Calculated properties

| crystal | space group | system | functional | isotropic part of the nitrogen-14 hyperfine tensor [MHz] | dipolar hyperfine coupling T of ¹⁴N (A∥ = A$_{iso}$ + 2T) [MHz] | ¹⁴N quadrupole coupling constant e²qQ/h [MHz] | asymmetry parameter η | site spin magnetisation (Voronoi-cell integration) [electrons] | atomic s spin population ρ$_s$ (PAW sphere) [electrons] |
|---|---|---|---|---|---|---|---|---|---|
| beta-Si3N4 | P63/m | Ge on Si's site next to a vacancy of N, charge 0, spin 1/2, on the N site with 3 Si at a mean 1.73 Å, about Cs symmetry, nucleus: N with 3 Si at 1.74 to 1.75 Å, 1.74 Å from the atom with the most spin | HSE06 | 13.0 | 1.18 | -2.37 | 0.15 | 0.023 | 0.004 |